{"compound": "ferroelectric orthorhombic HfO2", "system": "V_O-V_Hf, charge -3, spin 1/2, on the O site with 3 Hf at a mean 2.10 Å, about C1 symmetry, nucleus: O with 2 Hf at 1.93 to 1.99 Å, 3.16 Å from the atom with the most spin", "method": "HSE06", "remark": "the electron may be partly the host's own", "p-orbital spin population in the atom's PAW sphere [electrons]": 0.007}
{"compound": "InGaZnO4", "space_group": "P2/m", "system": "Pt_Ga, Ga and Zn ordered in rows, charge 0, spin 1/2, about Cs symmetry, nucleus: O with 2 Zn at 1.97 Å, 1 Ga at 2.02 Å and 1 Pt at 2.18 Å, 2.18 Å from the atom with the most spin", "method": "HSE06", "p-orbital spin population in the atom's PAW sphere [electrons]": 0.199}
{"compound": "A-type La2O3", "system": "C_La, charge +3, spin 1, about C1 symmetry, nucleus: O with 4 La at 2.34 to 2.43 Å, 6.4 Å from the atom with the most spin", "method": "HSE06", "remark": "a lower, rearranged state exists; not fully relaxed", "p-orbital spin population in the atom's PAW sphere [electrons]": 0.029}
{"compound": "ordered Hf0.5Zr0.5O2", "space_group": "Pc", "system": "Ti_Hf, polar orthorhombic phase, Hf and Zr in alternate (001) planes, charge -2, spin 1, about C1 symmetry, nucleus: O with 2 Zr at 2.11 to 2.18 Å, 1 Hf at 2.18 Å and 1 Ti at 2.19 Å, 2.19 Å from the atom with the most spin", "method": "HSE06", "p-orbital spin population in the atom's PAW sphere [electrons]": 0.001}